NbSSe (space group P-3m1, no. 164) was studied in PET-OMat-S (machine-learned potential) (remark: doubtful: it includes the strain energy of another functional's geometry), where its formation energy equals -0.9 eV/atom. An In-for-Zn substitution in MgZnF4 (space group Cmmm, no. 65) (on 1 of 4 sublattice sites) was studied in DFT-HSE06, where its calculated widest gap near the Fermi level equals 4.974 eV, its calculated gap between filled and empty levels equals 0.581 eV and its largest spin moment on one atom equals 0.501 μB. A 2D sheet of WSTe (space group R3m, no. 160) (1-layer slab) was studied in DFT-PBE (remark: doubtful), where its ionization potential equals 5.7 eV. Within DFT-r2SCAN, the (11-20) facet of HgZnSeTe (space group R3m, no. 160) (t_film = 4.3 Å) is found to have an electron affinity of 3.6 eV. A neutral O vacancy defect (4-fold site) in A-type Y2O3 (30-atom simulation cell, Y-rich chemical potentials) was studied in DFT (LDA) (remark: doubtful: it includes the strain energy of another functional's geometry), where its formation energy equals 0.5 eV. Within DFT (LDA), a C-for-N substitution (site 1 of 2) in Ga5N2P2As (space group Cm, no. 8) (on 1 of 6 sublattice sites) is found to have a density of states within about 0.4 eV of the Fermi level of 0.089 states/eV per atom. Within PET-OMAD-S+D3(BJ) (machine-learned potential), Cs12BiSb3 (space group Pm-3m, no. 221) is found to have a highest zone-centre vibration of the computed cell of 82.40 cm⁻¹. A neutral S-on-W antisite in a sheet of WS2 (supercell of 36 atoms) was studied in DFT-PBE, where its electron affinity equals 4.8 eV. MgZn4S5 (space group Imm2, no. 44) was studied in DFT (LDA) (remark: doubtful: it includes the strain energy of another functional's geometry), where its formation energy equals -1.0 eV/atom. MgZnAl4O8 (space group F-43m, no. 216) was studied in DFT-PBEsol, where its mean electronic relative permittivity equals 3.272, its long-wavelength refractive index (mean over directions) equals 1.809 and its birefringence (extraordinary less ordinary index) equals 0.000. The (1 0 0) facet of TiSiO4 (space group Cmmm, no. 65) (t_film = 9.4 Å) was studied in DFT-PBEsol, where its ionization potential equals 7.5 eV. The (11-20) surface of RbPb2AsBr2 (space group P-6m2) (8.6 Å film) was studied in DFT-PBEsol, where its electron affinity equals 3.3 eV.